Computed values

Calculations on SrPbHfTiO6 in I-4 with WC (remark: doubtful: it includes the strain energy of another functional's geometry) yield an energy of mixing from Sr2HfTiO6 and Pb2HfTiO6 in the I4/m structure of -0.837 meV/atom.